- solid Os3(CO)10ClH, molecular crystal, space group P-1, 2 formula units per primitive cell: PBE0-D4//rev-vdW-DF2 (remark: the same calculation in rev-vdW-DF2 missed its lab check on differences between like compounds) electronic energy change on sublimation (no vibrational terms) 112.5 kJ/mol, latent heat of sublimation at 298 K 107.9 kJ/mol, D4 contribution to ΔE_sub (static) 128.8 kJ/mol
- solid Au(PCl3)Cl, molecular crystal, space group P21/c, 4 formula units per primitive cell: r2SCAN+rVV10//rev-vdW-DF2 (remark: the same calculation in rev-vdW-DF2 missed its lab check on differences between like compounds) electronic energy change on sublimation (no vibrational terms) 107.4 kJ/mol, latent heat of sublimation at 298 K 102.5 kJ/mol
- solid Fe(C13H9)(C5H5) (C13H9 has SMILES c1ccc2c(c1)cc1cccc[c-]12), molecular crystal, space group Cmc21, 2 formula units per primitive cell: r2SCAN+rVV10//rev-vdW-DF2 (remark: the same calculation in rev-vdW-DF2 missed its lab check on differences between like compounds) electronic energy change on sublimation (no vibrational terms) 115.8 kJ/mol, latent heat of sublimation at 298 K 110.0 kJ/mol
- the sublimation 1/4 Ag4(C10H17N2)4(s) → AgC10H17N2(g) (C10H17N2 has SMILES CC1(C)CC2CC(C)(C)[N-]C2=N1), molecular crystal, space group Fddd, 2 formula units per primitive cell, an ordered model of a disordered crystal: r2SCAN-D4//rev-vdW-DF2 (remark: the same calculation in rev-vdW-DF2 missed its lab check on differences between like compounds) electronic energy change on sublimation (no vibrational terms) 315.3 kJ/mol, latent heat of sublimation at 298 K 307.9 kJ/mol
- conversion 2 MoSF4 (solid) → Mo2F8S2 (gas), chain structure, space group Pca21, 24 formula units per primitive cell: rev-vdW-DF2 (remark: this method missed its lab check on differences between like compounds; the volume may be wrong, to judge by measurements; this functional's sublimation energies depend on the pseudopotentials) electronic energy change on sublimation (no vibrational terms) 91.5 kJ/mol, enthalpy of sublimation at 298 K, estimated as the static sublimation energy minus 2RT 86.6 kJ/mol
- solid Ga(C9H15O2)3 (C9H15O2 has SMILES CCCCC(C(C)=O)=C(C)[O-]), molecular crystal, space group P-1, 2 formula units per primitive cell, hypothetical packing copied from the Co analogue: rev-vdW-DF2 (remark: this method missed its lab check on differences between like compounds; this functional's sublimation energies depend on the pseudopotentials) electronic energy change on sublimation (no vibrational terms) 199.6 kJ/mol, enthalpy of sublimation at 298 K, estimated as the static sublimation energy minus 2RT 194.6 kJ/mol, energy required to separate the crystal into isolated molecules frozen at their crystal geometry 222.2 kJ/mol, molecular relaxation energy (gas-phase minimum minus isolated molecule at its crystal geometry) -22.7 kJ/mol
- sublimation 1/2 Er2(C2H12B2N)6(s) → ErB6C6H36N3(g) (C2H12B2N has SMILES [BH3-][N+]([BH3-])(C)C), molecular crystal, space group Pna21, 4 formula units per primitive cell, an ordered model of a disordered crystal: PBE0-D4//rev-vdW-DF2 (remark: the same calculation in rev-vdW-DF2 missed its lab check on differences between like compounds) electronic energy change on sublimation (no vibrational terms) 100.2 kJ/mol, enthalpy of sublimation at 298 K, estimated as the static sublimation energy minus 2RT 95.2 kJ/mol
- the sublimation Pt2(CO)2Cl4(s) → Pt2(CO)2Cl4(g), molecular crystal, space group P42/m, 2 formula units per primitive cell: PBE0-D4//rev-vdW-DF2 (remark: the same calculation in rev-vdW-DF2 missed its lab check on differences between like compounds) electronic energy change on sublimation (no vibrational terms) 86.4 kJ/mol, latent heat of sublimation at 298 K 81.6 kJ/mol, D4 contribution to ΔE_sub (static) 124.9 kJ/mol
- the sublimation Ga2(tBu)4(CH5N2)2(s) → Ga2(tBu)4(CH5N2)2(g) (CH5N2 has SMILES C[N-]N), molecular crystal, space group P21/c, 2 formula units per primitive cell, hypothetical packing copied from the Al analogue, an ordered model of a disordered crystal: rev-vdW-DF2 (remark: this method missed its lab check on differences between like compounds; this functional's sublimation energies depend on the pseudopotentials) electronic energy change on sublimation (no vibrational terms) 131.0 kJ/mol, latent heat of sublimation at 298 K 128.6 kJ/mol, energy required to separate the crystal into isolated molecules frozen at their crystal geometry 138.5 kJ/mol, molecular relaxation energy (gas-phase minimum minus isolated molecule at its crystal geometry) -7.5 kJ/mol
- solid Pd(C7H5O2)2 (C7H5O2 has SMILES O=c1cccccc1[O-]), molecular crystal, space group P21/c, 4 formula units per primitive cell: rev-vdW-DF2 (remark: this method missed its lab check on differences between like compounds; this functional's sublimation energies depend on the pseudopotentials) electronic energy change on sublimation (no vibrational terms) 152.0 kJ/mol, latent heat of sublimation at 298 K 147.2 kJ/mol, energy required to separate the crystal into isolated molecules frozen at their crystal geometry 154.8 kJ/mol, molecular relaxation energy (gas-phase minimum minus isolated molecule at its crystal geometry) -2.8 kJ/mol
- sublimation Ga2(C5H12N3)2(NMe2)4(s) → Ga2(C5H12N3)2(NMe2)4(g) (C5H12N3 has SMILES CN(C)C(=[N-])N(C)C), molecular crystal, space group P-1, 2 formula units per primitive cell, hypothetical packing copied from the Al analogue, an ordered model of a disordered crystal: PBE0-D4//rev-vdW-DF2 (remark: the same calculation in rev-vdW-DF2 missed its lab check on differences between like compounds) electronic energy change on sublimation (no vibrational terms) 126.9 kJ/mol, enthalpy of sublimation at 298 K, estimated as the static sublimation energy minus 2RT 122.0 kJ/mol, D4 contribution to ΔE_sub (static) 147.8 kJ/mol
- solid Fe(C13H15N2)2 (C13H15N2 has SMILES CC(C)(C)[N-]c1cccc2cccnc12), molecular crystal, space group C2/c, 4 formula units per primitive cell: rev-vdW-DF2 (remark: this method missed its lab check on differences between like compounds; this functional's sublimation energies depend on the pseudopotentials) electronic energy change on sublimation (no vibrational terms) 164.6 kJ/mol, enthalpy of sublimation at 298 K, estimated as the static sublimation energy minus 2RT 159.6 kJ/mol, energy required to separate the crystal into isolated molecules frozen at their crystal geometry 173.4 kJ/mol, molecular relaxation energy (gas-phase minimum minus isolated molecule at its crystal geometry) -8.8 kJ/mol